First-principles data

Q: What does GGA-PBEsol give for orthorhombic Al1 Bi3 Ga3 N1 [No. 25] (remark: without LO-TO splitting)?
A: The top optical phonon is 764 cm⁻¹.

Task: estimate the r²SCAN result for Nb2MoRu4Ag [P4/mmm] (-3% biaxial strain in the (001) plane, other dimensions held).
Answer: mean distance to the nearest neighbour 2.642 Å, shortest distance from Mo to its first shell of neighbours 2.624 Å and longest distance from Mo to its first shell of neighbours 2.624 Å

Q: What does PET-OMat-S (machine-learned potential) give for IrCo4Al5 [P4/mmm]?
A: The elastic constant C44 is 132.7 GPa, the Poisson's ratio (Hill average) is 0.259, the longitudinal speed of sound in a polycrystal is 6.478 km/s, the transverse speed of sound in a polycrystal is 3.697 km/s and the elastic Debye temperature is 533.4 K.

Task: estimate the r²SCAN result for rhombohedral Ge5 In2 [No. 166].
Answer: energy of formation 0.39 eV per atom

Q: What does HSE give for Mg8Pt4Pd2LiZn [P2/m]?
A: The density of states within about 0.4 eV of the Fermi level is 0.287 states/eV per atom.

Q: What does GGA-PBEsol give for RbPdF6 [R-3m]?
A: The volume is 16.1 Å³ per atom.

Q: What does MACE-MPA-0 (machine-learned potential) give for tetragonal Co1 Ir1 Si1 [No. 129] (remark: without LO-TO splitting)?
A: The top optical phonon is 368 cm⁻¹.

Q: What does PET-OMat-S (machine-learned potential) give for orthorhombic Ba2 Ga3 Pd1 [No. 69]?
A: The volume is 29.0 Å³ per atom.

Q: What does PET-OMat-S (machine-learned potential) give for monoclinic Au2 Cu9 Ni3 Pt1 [No. 8]?
A: The energy of formation is 0.07 eV per atom.

Q: What does LDA give for Li2CN2 [I4/mmm] (+1% biaxial strain in the (001) plane, other dimensions held)?
A: The hole mass (harmonic mean over directions) is 1.056 m_e, the energy relative to the unstrained cell is 0.191 meV/atom and the mean in-plane stress, positive in tension is 1.028 GPa.

Q: What does r²SCAN+D3(BJ) give for hexagonal F4 O2 Os1 [No. 169] ((0001) in-plane biaxial strain of +1.5%)?
A: The mean electron mass is 4.04 electron masses.

Q: What does PET-OMAD-S (machine-learned potential) give for Cs2InBiI6 [Fm-3m] (-3% biaxial strain in the (111) plane)?
A: The volume is 46.8 Å³ per atom.

Q: What does GGA-PBEsol give for tetragonal Ce1 O1 P1 Pt1 [No. 129] (under an applied pressure of 8 GPa)?
A: The volume is 14.8 Å³ per atom.

Task: estimate the r²SCAN result for monoclinic As1 K3 P2 [No. 15] (+1.6% [100] uniaxial strain, lateral dimensions fixed) (remark: doubtful).
Answer: hole mass (harmonic mean over directions) 2.300 m_e

Task: estimate the PET-OMat-S (machine-learned potential) result for AgAlS2 [Ama2].
Answer: energy relative to the I-42d order 100.2 meV/atom

Task: estimate the rVV10 result for rhombohedral As1 B3 N2 [No. 155] ((0001) in-plane biaxial strain of -2.25%).
Answer: volume 13.0 Å³ per atom